First-principles data

Compound & Symmetry & Functional & Mean atomic volume [Å^3/atom] \\
\hline
Fe2PtPd2Ni2 & C2/m & EAM (force field) & 12.7 \\